Calculated properties

At the MACE-MPA-0 (machine-learned potential) level, ordered GeS0.5Te0.5 (space group R3m) (+1.5% biaxial strain in (0001), no Poisson relaxation) shows a softest optical mode frequency at q = 0 (negative if unstable) of 55.85 1/cm.